{"compound": "first intermediate of Si-Si bond rupture in the silicon model cluster Si(OH)3-SiH(SiH3)2 by OH⁻ in water", "system": "3 further explicit waters, etchant at 1 mol/L, associative path; at this point: adduct", "method": "B3LYP-D4/C-PCM", "Si-Si distance (bond to the leaving group) [Å]": 2.371}
{"compound": "amorphous InGaO_x (In/Ga = 1/2)", "system": "Ga atom (bonded to 4 O; to 5 O without the defect; 2.27 Å from the defect) at an O vacancy holding one H (charge +1; as H on metal; the missing O was bonded to 3 Ga; nearest metals Ga at 1.9 Å, Ga at 2.3 Å, Ga at 2.7 Å, Ga at 2.9 Å and Ga at 2.9 Å)", "method": "LAK on r2SCAN geometries", "remark": "such values missed their lab check; a learned potential made the glass", "quadrupole coupling C_Q of ⁷¹Ga [MHz]": 24.6}
{"compound": "amorphous InZnO_x (In/Zn = 5/1)", "system": "O atom (neighbours In at 2.05 Å (which has 5 O), In at 2.08 Å (5 O), In at 2.09 Å (5 O)), defect-free, quenched sample 4", "method": "LAK ΔSCF on r2SCAN geometries", "remark": "not checked against measurements; a learned potential made the glass", "core-level O 1s binding-energy shift (relative to its element's mean in the defect-free film) [eV]": 0.26}
{"compound": "zinc-blende GaAs", "space_group": "F-43m", "system": "B on Ga's site next to a vacancy of Ga, charge 0, spin 3/2, about Cs symmetry, nucleus: As with 4 Ga at 2.45 to 2.47 Å, 8.35 Å from the atom with the most spin", "method": "HSE06", "remark": "the ground state is unsure; the isotropic part lacks core polarization; in a test radical the isotropic part was over 25% off the all-electron value", "isotropic ⁷⁵As hyperfine coupling a [MHz]": 9.96, "axial ⁷⁵As hyperfine coupling b (A∥ = a + 2b) [MHz]": 5.16}
{"compound": "*Al(CH3)2F → *Al(CH3)2 + *F over Pt(111)", "method": "optB88-vdW//rev-vdW-DF2", "remark": "the same calculation in rev-vdW-DF2 missed its lab check; the barrier may be far too high, as the path may not begin at the reactant's lowest pose; a reactant or product has no intact minimum", "energy of the transition state relative to the gas-phase reactant [eV]": -0.67}
{"compound": "Ru diffusion along the Σ5 (310)[001] symmetric tilt grain boundary in fcc Ir", "method": "r²SCAN", "remark": "this method missed its lab check", "migration barrier of the Ru interstitial or interstitialcy (along [001]) [eV]": 0.74, "migration barrier of the Ru interstitial or interstitialcy (along [1-30]) [eV]": 0.71}
{"compound": "monoclinic O2Zr", "system": "Pd(Zr), charge +1, spin 1/2, about C1 symmetry, nucleus: Pd with 6 O at 1.94 to 2.11 Å, part of the defect, 2.0 Å from the atom with the most spin", "method": "PBEsol on HSE06 geometries", "remark": "transition-metal guests' couplings missed their lab check; a lower, rearranged state exists; the orbital term is left out, and may be large", "axial ¹⁰⁵Pd hyperfine coupling b (A∥ = a + 2b) [MHz]": 10.2}
{"compound": "AlCl* + H* -> Al* + HCl* on RuAl(110) (Al/Ru termination)", "method": "optB88-vdW//rev-vdW-DF2", "remark": "this method puts whole depositions too far uphill", "reaction energy (each species adsorbed separately) [eV]": 2.00}